Computed values

We ran RPBE//r²SCAN+rVV10 on initially bare α-quartz SiO2(0001), closed by siloxane bridges, after adsorbing 4.9 HF per nm² (1.44 nm² cell) (remark: a rebuilt layer, which a real surface needn't reach) and found that its shift of the vacuum level from the unmodified surface (against the potential deep in the slab) is -0.03 eV.
We ran r2SCAN on an O atom (bonded to 3 Ga; 2.52 Å from the defect) at an O vacancy (charge +2; the missing O was bonded to 3 Ga; nearest metals Ga at 2.2 Å, Ga at 2.4 Å, Ga at 2.7 Å, Ga at 3.4 Å and Ga at 3.5 Å) in amorphous Ga2O3 (remark: such values missed their lab check; a learned potential made the glass) and found that its quadrupole coupling C_Q of ¹⁷O is 4.70 MHz and its field-gradient asymmetry η is 0.26.
When KNb4O5F (space group P4/mmm) (after r2SCAN structural relaxation) is calculated with r²SCAN with spin–orbit coupling, the mean Fermi velocity is 4.71 ×10⁵ m/s.
When SiH2I* → SiH2* + I* on the Si/Ti-terminated C54-TiSi2(131) surface (lattice parameters a < b < c) is calculated with harmonic transition-state theory on r²SCAN+rVV10//rev-vdW-DF2 (remark: the same calculation in rev-vdW-DF2 missed its lab check on barriers; no saddle was found on the path), the log10 of the backward rate constant in s⁻¹ (300 °C, per site at unit coverages) is 5.4.